Within r2SCAN ΔSCF, the O atom (of those within 4 Å) whose 1s level changes most at interstitial H (charge -1) in amorphous In-Ga-Zn oxide (In:Ga:Zn = 3:2:1) (remark: not checked against measurements; a learned potential made the glass; some sites aren't minima in HSE06; some sites include a lasting rearrangement of the glass; most sites probably have a lower form) is found to have a 1σ spread of the O 1s core-level binding-energy shift over 32 sites of 0.39 eV.

A hydroxyl's O at interstitial H (charge -1; with two electrons trapped on metals) in indium gallium oxide (amorphous, 1 In per 1 Ga) was studied in r2SCAN ΔSCF (remark: a learned potential made the glass; some sites may ionize in a larger cell; some sites aren't minima in HSE06; most sites include a lasting rearrangement of the glass; most sites are probably less stable than at charge +1), where its 1σ spread of the O 1s core-level binding-energy shift over 32 sites equals 0.53 eV.

Within HSE06 ΔSCF on r2SCAN geometries, the O atom (of those within 4 Å) whose 1s level changes most at an O vacancy (charge +2) in indium zinc oxide (amorphous, 1 In per 2 Zn) (remark: not checked against measurements; a learned potential made the glass; some sites aren't minima in HSE06; some sites include a lasting rearrangement of the glass) is found to have a 1σ spread of the O 1s core-level binding-energy shift over 31 sites of 0.36 eV.

The O atom (of those within 4 Å) whose 1s level changes most at an O vacancy holding one H (charge +1) in non-crystalline In–Ga–Zn oxide with [In]:[Ga]:[Zn] = 2:1:2 was studied in HSE06 ΔSCF on r2SCAN geometries (remark: not checked against measurements; a learned potential made the glass; some sites include a lasting rearrangement of the glass), where its 1σ spread of the O 1s core-level binding-energy shift over 21 sites equals 0.36 eV.

Within r2SCAN ΔSCF, a hydroxyl's O at an O vacancy holding two H (charge +2) in non-crystalline In–Ga–Zn oxide with [In]:[Ga]:[Zn] = 1:3:2 (remark: a learned potential made the glass; some sites include a lasting rearrangement of the glass) is found to have a 1σ spread of the O 1s core-level binding-energy shift over 8 sites of 0.56 eV.

Within HSE06 ΔSCF on r2SCAN geometries, a hydroxyl's O at interstitial H (charge +1) in non-crystalline In–Ga–Zn oxide with [In]:[Ga]:[Zn] = 2:1:1 (remark: a learned potential made the glass; some sites aren't minima in HSE06; some sites include a lasting rearrangement of the glass) is found to have a 1σ spread of the O 1s core-level binding-energy shift over 33 sites of 0.38 eV.

Within HSE06 ΔSCF on r2SCAN geometries, the O atom (of those within 4 Å) whose 1s level changes most at an O vacancy holding one H (charge +1) in amorphous Ga-Zn oxide (Ga:Zn = 1:1) (remark: not checked against measurements; a learned potential made the glass; some sites include a lasting rearrangement of the glass) is found to have a 1σ spread of the O 1s core-level binding-energy shift over 24 sites of 0.35 eV.